Calculated properties

BLYP predicts that HfNbC2 (P4/mmm) has a DOS within ~0.4 eV of EF of 0.304 states/eV per atom.
DFT (PBE) predicts that FeIr (R-3m) (under biaxial strain of +1.5% in the (0001) plane) (remark: doubtful: the average over energy may be far from the value at the Fermi level itself, and can even change the other way) has a DOS within ~0.4 eV of EF of 0.892 states/eV per atom.
PBE+D3 gives Si6C5Ge (Cm) a DOS within ~0.4 eV of EF of 0.084 states/eV per atom.
DFT (PBE) predicts that Ti8Si7Ge (P2/m) (+1.2% uniaxial strain along [100]) has a DOS within ~0.4 eV of EF of 0.605 states/eV per atom and a uniaxial stress (tension positive) of 0.269 GPa.
DFT (PBE) gives CrMoN2 (P3m1) (P3m1 chemical order, 19% hetero-pairs) a DOS within ~0.4 eV of EF of 0.618 states/eV per atom.
r2SCAN meta-GGA gives WVMo2O8 (Pmmm) a DOS within ~0.4 eV of EF of 0.389 states/eV per atom and a spin polarization near EF of 22.02 %.
rev-vdW-DF2 gives SnSi6C5Ge2 (R3m) a DOS within ~0.4 eV of EF of 0.130 states/eV per atom.
DFT (PBE) gives Fe5Co4Pt2Ni3 (P4mm) (+3% uniaxial strain along [001], other dimensions held) a DOS within ~0.4 eV of EF of 1.017 states/eV per atom, a spin polarization near EF of -60.05 %, a maximum local spin moment of 2.858 μB and a uniaxial stress (tension positive) of 6.246 GPa.